rhombohedral SnAu2Sb (R-3m) / HSE12s / density of states within about 0.2 eV of the Fermi energy: 0.396 states/eV per atom / Fermi velocity averaged over the Fermi surface: 11.05 10⁵ m/s / G_Hill: 16.65 GPa / polycrystalline Young's modulus (Hill): 46.81 GPa / single-crystal elastic constant C11: 109.7 GPa / single-crystal elastic constant C12: 59.85 GPa
Fe2Ni2Ga (R-3m), on the lattice of Fe2Ni2Al / LDA / density of states within about 0.2 eV of the Fermi energy: 0.995 states/eV per atom / spin polarization near E_F: -60.98 % / largest atomic spin magnetic moment: 2.659 μB
2H-TaSe2 (P63/mmc), +1.6% uniaxial strain along [1-100] / rev-vdW-DF2 / density of states within about 0.2 eV of the Fermi energy: 0.838 states/eV per atom / strain energy: 2.371 meV/atom / axial stress under uniaxial loading (tensile positive): 2.142 GPa
LaPd2Ga3 (P6/mmm) / HSE06 / density of states within about 0.2 eV of the Fermi energy: 0.333 states/eV per atom
WOF3 (Cmcm), +2.4% biaxial strain in the (100) plane / MGGAC / density of states within about 0.2 eV of the Fermi energy: 0.684 states/eV per atom
fluorite-type In2Au, +1.5% axial strain in the [110] direction / PBEsol+D3 / density of states within about 0.2 eV of the Fermi energy: 0.331 states/eV per atom / Fermi velocity averaged over the Fermi surface: 11.84 10⁵ m/s / strain energy: 0.609 meV/atom / axial stress under uniaxial loading (tensile positive): 0.887 GPa
cubic RhRuTi2 (Fm-3m) / HSE06 / density of states within about 0.2 eV of the Fermi energy: 0.634 states/eV per atom / Fermi velocity averaged over the Fermi surface: 4.066 10⁵ m/s
hexagonal Al3PdY3Si2 (P-62m) / PBEsol / density of states within about 0.2 eV of the Fermi energy: 0.398 states/eV per atom / G_Hill: 67.81 GPa / polycrystalline Young's modulus (Hill): 166.6 GPa / single-crystal elastic constant C11: 168.0 GPa / single-crystal elastic constant C12: 67.09 GPa / single-crystal elastic constant C13: 65.54 GPa
MgTaN2 (I41/amd) / optB86b-vdW / density of states within about 0.2 eV of the Fermi energy: 0.216 states/eV per atom
tetragonal GaHfCo2 (P4/mmm), (001)-plane biaxial strain: -3% / WC / density of states within about 0.2 eV of the Fermi energy: 0.499 states/eV per atom / Fermi velocity averaged over the Fermi surface: 3.743 10⁵ m/s
IrRhZn4Si2 (P-6m2) / LDA / density of states within about 0.2 eV of the Fermi energy: 0.178 states/eV per atom
rhombohedral Pt3Ba2 (R-3m) / BEEF-vdW / density of states within about 0.2 eV of the Fermi energy: 0.458 states/eV per atom
trigonal MoHfSi2C4 (P3m1), (0001)-plane biaxial strain: -2% / r2SCAN+SOC (remark: doubtful: the average over energy may be far from the value at the Fermi level itself, and can even change the other way) / density of states within about 0.2 eV of the Fermi energy: 0.390 states/eV per atom
rhombohedral GaZn2Ag (R3m) / optB86b-vdW / density of states within about 0.2 eV of the Fermi energy: 0.280 states/eV per atom / Fermi velocity averaged over the Fermi surface: 9.956 10⁵ m/s
rhombohedral V2CGe (R3m) / r2SCAN+SOC / density of states within about 0.2 eV of the Fermi energy: 0.643 states/eV per atom / Fermi velocity averaged over the Fermi surface: 2.927 10⁵ m/s
rhombohedral GaAg2Ba (R-3m) / AM05 / density of states within about 0.2 eV of the Fermi energy: 0.566 states/eV per atom / Fermi velocity averaged over the Fermi surface: 5.536 10⁵ m/s